Computed values

r2SCAN+rVV10 run on TaO₂I [Cmcm] finished: shear modulus = 41 GPa, Young's modulus = 102 GPa